DFT results

BaMg2Ag2 (I4/mmm, tetragonal) was studied in r2SCAN, where its elastic constant (C11) equals 50.5 GPa, its elastic constant (C12) equals 30.8 GPa, its elastic constant (C13) equals 32.2 GPa, its elastic constant (C33) equals 55.4 GPa, its elastic constant (C44) equals 19.0 GPa and its elastic constant (C66) equals 16.3 GPa.
Within r²SCAN+rVV10, SrCoGe (P4/nmm, tetragonal) is found to have an elastic constant (C11) of 97.9 GPa, an elastic constant (C12) of 3.0 GPa, an elastic constant (C13) of 17.4 GPa, an elastic constant (C33) of 27.4 GPa, an elastic constant (C44) of 20.0 GPa and an elastic constant (C66) of 37.9 GPa.
Within r2SCAN, Ba(NO3)Cl (Pnma, orthorhombic) is found to have an elastic constant (C11) of 43.1 GPa, an elastic constant (C12) of 28.8 GPa, an elastic constant (C13) of 26.4 GPa, an elastic constant (C22) of 71.2 GPa, an elastic constant (C23) of 30.6 GPa and an elastic constant (C33) of 50.2 GPa.
Within r2SCAN, Ba6PtO5 (C2/m) is found to have an elastic constant (C46) of 5.7 GPa.
Within r2SCAN, La3Zn3Si (Imm2, orthorhombic) is found to have an elastic constant (C11) of 72.5 GPa, an elastic constant (C12) of 46.1 GPa, an elastic constant (C13) of 40.4 GPa, an elastic constant (C22) of 94.1 GPa, an elastic constant (C23) of 28.9 GPa and an elastic constant (C33) of 84.9 GPa.
Within r2SCAN, YGa4 (Imma, orthorhombic) is found to have an elastic constant (C11) of 104 GPa, an elastic constant (C12) of 50.5 GPa, an elastic constant (C13) of 68.8 GPa, an elastic constant (C22) of 128 GPa, an elastic constant (C23) of 37.4 GPa and an elastic constant (C33) of 134 GPa.
HfZr2Ni2Pd2As4 (Pm, monoclinic) was studied in r2SCAN, where its elastic constant (C11) equals 195 GPa, its elastic constant (C12) equals 100 GPa, its elastic constant (C13) equals 92.5 GPa, its elastic constant (C22) equals 215 GPa, its elastic constant (C23) equals 109 GPa and its elastic constant (C33) equals 242 GPa.
Ag2AuTe5 (C2/m, monoclinic) was studied in r²SCAN+rVV10, where its elastic constant (C46) equals 0.2 GPa.
Within r²SCAN+rVV10, C2H5CdN3O5S (P-1) is found to have an elastic constant (C44) of 18.6 GPa, an elastic constant (C55) of 17.6 GPa, an elastic constant (C66) of 16.0 GPa, an elastic constant (C14) of -5.2 GPa, an elastic constant (C15) of -10.4 GPa and an elastic constant (C16) of 0.2 GPa.
Within r²SCAN+rVV10, Sr8SbP4 (C2/m, monoclinic) is found to have an elastic constant (C11) of 29.9 GPa, an elastic constant (C12) of 12.0 GPa, an elastic constant (C13) of 10.4 GPa, an elastic constant (C22) of 48.7 GPa, an elastic constant (C23) of 18.6 GPa and an elastic constant (C33) of 50.3 GPa.
Within r2SCAN, Bi2ScGaO6 (P2_1/c, monoclinic) is found to have an elastic constant (C11) of 269 GPa, an elastic constant (C12) of 139 GPa, an elastic constant (C13) of 133 GPa, an elastic constant (C22) of 252 GPa, an elastic constant (C23) of 127 GPa and an elastic constant (C33) of 268 GPa.
BaCa3Cu (Pm-3m) was studied in r2SCAN, where its elastic constant (C11) equals 42.7 GPa, its elastic constant (C12) equals 8.7 GPa and its elastic constant (C44) equals 11.3 GPa.
KMn(CN)3 (P2_1/c, monoclinic) was studied in r2SCAN, where its elastic constant (C44) equals 9.7 GPa, its elastic constant (C55) equals 6.6 GPa, its elastic constant (C66) equals 22.0 GPa, its elastic constant (C15) equals 0.5 GPa, its elastic constant (C25) equals 1.8 GPa and its elastic constant (C35) equals -3.4 GPa.
WSb2O6 (P-1, triclinic) was studied in r2SCAN, where its elastic constant (C24) equals 2.6 GPa, its elastic constant (C25) equals 1.3 GPa, its elastic constant (C26) equals 11.5 GPa, its elastic constant (C34) equals -5.7 GPa, its elastic constant (C35) equals -2.7 GPa and its elastic constant (C36) equals -12.7 GPa.
Within r2SCAN, MgAg2Cd (Fm-3m, cubic) is found to have an elastic constant (C11) of 90.5 GPa, an elastic constant (C12) of 76.4 GPa and an elastic constant (C44) of 54.8 GPa.
CoU2S5 (C2/c, monoclinic) was studied in r2SCAN, where its elastic constant (C44) equals 50.0 GPa, its elastic constant (C55) equals 55.8 GPa, its elastic constant (C66) equals 33.1 GPa, its elastic constant (C15) equals 7.6 GPa, its elastic constant (C25) equals 7.2 GPa and its elastic constant (C35) equals 17.3 GPa.
Within r²SCAN+U, MgMnF5 (P-1) is found to have an elastic constant (C44) of 36.9 GPa, an elastic constant (C55) of 55.8 GPa, an elastic constant (C66) of 70.6 GPa, an elastic constant (C14) of -12.0 GPa, an elastic constant (C15) of 16.0 GPa and an elastic constant (C16) of -15.1 GPa.
Within r²SCAN+rVV10, C8H9NO4S (P-1, triclinic) is found to have an elastic constant (C44) of 6.1 GPa, an elastic constant (C55) of 11.8 GPa, an elastic constant (C66) of 5.9 GPa, an elastic constant (C14) of 0.7 GPa, an elastic constant (C15) of -7.0 GPa and an elastic constant (C16) of -2.6 GPa.
CrRhPt (C2/m, monoclinic) was studied in r2SCAN, where its elastic constant (C44) equals 89.1 GPa, its elastic constant (C55) equals 145 GPa, its elastic constant (C66) equals 144 GPa, its elastic constant (C15) equals -18.2 GPa, its elastic constant (C25) equals 15.8 GPa and its elastic constant (C35) equals -1.9 GPa.
CaV2O4 (P2_1/m, monoclinic) was studied in r²SCAN+U, where its elastic constant (C44) equals 36.3 GPa, its elastic constant (C55) equals 87.3 GPa, its elastic constant (C66) equals 49.7 GPa, its elastic constant (C15) equals 15.0 GPa, its elastic constant (C25) equals -4.8 GPa and its elastic constant (C35) equals 1.9 GPa.
C10H10CdCl4N2 (C2/c, monoclinic) was studied in r²SCAN+rVV10, where its elastic constant (C44) equals 3.1 GPa, its elastic constant (C55) equals 23.8 GPa, its elastic constant (C66) equals 4.5 GPa, its elastic constant (C15) equals 14.4 GPa, its elastic constant (C25) equals 3.6 GPa and its elastic constant (C35) equals 17.8 GPa.
Within r²SCAN+U, Y4NiCr3O12 (P-1, triclinic) is found to have an elastic constant (C24) of -0.8 GPa, an elastic constant (C25) of 2.4 GPa, an elastic constant (C26) of -1.2 GPa, an elastic constant (C34) of -2.3 GPa, an elastic constant (C35) of -6.4 GPa and an elastic constant (C36) of 2.8 GPa.
La3Rh2Ge4 (C2/m, monoclinic) was studied in r2SCAN, where its elastic constant (C11) equals 129 GPa, its elastic constant (C12) equals 69.6 GPa, its elastic constant (C13) equals 59.8 GPa, its elastic constant (C22) equals 140 GPa, its elastic constant (C23) equals 80.1 GPa and its elastic constant (C33) equals 123 GPa.
Within r2SCAN, Sr4Cu3Au (Pmm2, orthorhombic) is found to have an elastic constant (C44) of 21.7 GPa, an elastic constant (C55) of 21.0 GPa and an elastic constant (C66) of 17.5 GPa.